- beta-silicon nitride (space group P63/m, #176), point defect Ag(Si), charge -2, spin 1/2, about Cs symmetry, nucleus: Si with 4 N at 1.66 to 1.75 Å, 3.13 Å from the atom with the most spin: HSE06 hybrid DFT (remark: the isotropic part lacks core polarization) smallest-magnitude principal value of the ²⁹Si hyperfine tensor 10.4 MHz, ²⁹Si hyperfine parameter A2 (principal values ordered by magnitude) 14.2 MHz, largest-magnitude principal value of the ²⁹Si hyperfine tensor 14.8 MHz